formula & symmetry & case & functional & electron affinity [eV] \\
\hline
AgHg₂AlTe₄(110) surface & I4̄2m, no. 121 & outermost layer half a layer of Hg, subsurface Te, from the bulk band edges & r2SCAN+rVV10 & 4.71 \\
Li₂(BH₄)(NH₂) & R3̄, no. 148 & (022̄1) surface plane, outermost layer H, subsurface 2 H, from the bulk band edges & HSE06 hybrid DFT & 1.23 \\
Cu₆TaNbS₈(100) surface & P4̄m2, no. 115 & outermost layer half a layer of Cu₂S₂, subsurface CuTaS₂, Cu₂S₂ and CuNbS₂, from the bulk band edges & r2SCAN meta-GGA & 3.09 \\
Ag₃NSeO₃(101̄1) surface & R3c, no. 161 & outermost layer half a layer of O, subsurface O and Ag, from the bulk band edges & r2SCAN meta-GGA & 4.75 \\
SrSi₂O₅(001) surface & Cmce, no. 64 & outermost layer Sr, subsurface 2 O, from the bulk band edges & r2SCAN meta-GGA & -0.14 \\
SnSi₂O₆(100) surface & C2/c, no. 15 & outermost layer 2 O, subsurface Si, from the bulk band edges & r2SCAN meta-GGA & 4.63 \\
ordered Mg₀.₅Cd₀.₅Te(010) surface & Pmc2₁, no. 26 & outermost layer MgTe, subsurface CdTe, from the bulk band edges & r2SCAN+rVV10 & 3.76 \\
Sr₄Hf₃SnO₁₂(001) surface & P1̄, no. 2 & outermost layer Sr₂O₂, subsurface 2 O and HfSn, from the bulk band edges & HSE06 hybrid DFT & -0.77 \\